DFT results

At the DFT-r2SCAN level, LaMg5Ni2 (Immm) shows an electric field gradient (EFG) V_zz at lanthanum nuclei of 10.0 ×10²¹ V/m², a La-site field-gradient asymmetry parameter of 0.17, a La quadrupolar coupling magnitude of 50.0 MHz, a highest La NQR frequency of 10.7 MHz, an electric field gradient (EFG) V_zz at nickel nuclei of -1.59 ×10²¹ V/m² and a Ni-site field-gradient asymmetry parameter of 0.56.
At the DFT-r2SCAN level, CaAg2Au2 (I4/mmm) shows a width of the hyperbolic region of 0.00 eV and an average interband contribution to Im(ε) in the 800–2500 nm range of 12.
According to DFT-r2SCAN, beta-Na2S2 (P63/mmc) has a bulk modulus of 28 GPa.
According to r2SCAN+rVV10, C2H8N4O3 (P21/c) has a distance between the nearest hydrogen and oxygen atoms of 0.98 Å, a distance between the nearest hydrogen and nitrogen atoms of 1.01 Å, a distance between the nearest carbon and oxygen atoms of 1.26 Å and a distance between the nearest carbon and nitrogen atoms of 1.32 Å.